| compound | symmetry | case | functional | result |
|---|---|---|---|---|
| VTaSi₂ | R3̄m, No. 166 | - | MACE-MPA-0 (machine-learned potential) | formation energy -0.07 eV atom⁻¹ |
| rhombohedral Sb | - | +0.75% biaxial strain in the (11-20) plane | PET-MAD-S 1.6 (machine-learned potential) | E_strain 0.615 meV/atom; ⟨σ∥⟩ (tension positive) 0.448 GPa |
| LaIrSi₃ | I4mm, No. 107 | -1% biaxial strain in the (001) plane | DFT-LDA | DOS within ~0.2 eV of EF 0.316 states/eV per atom; E_strain 2.682 meV/atom; ⟨σ∥⟩ (tension positive) -2.424 GPa |
| Ca₂HfSnO₆ | I4/m, No. 87 | - | MACE-MPA-0 (machine-learned potential) | formation energy -2.93 eV atom⁻¹ |
| Co₃Sn₂ | R3̄m, No. 166 | +1.5% biaxial strain in the (0001) plane | DFT (PBEsol) | average volume per atom 15.0 Å^3/atom |
| TiTaC₂ | P4/mmm, No. 123 | - | DFT (PBEsol) | average volume per atom 10.5 Å^3/atom |
| SnSi₅ | P3m1, No. 156 | -2.4% biaxial strain in the (0001) plane | r2SCAN meta-GGA | (0001) out-of-plane strain 1.033 % |
| CuInSi₂O₆ | C2/c, No. 15 | - | HSE06 hybrid DFT | calculated Eg^dir 2.961 eV |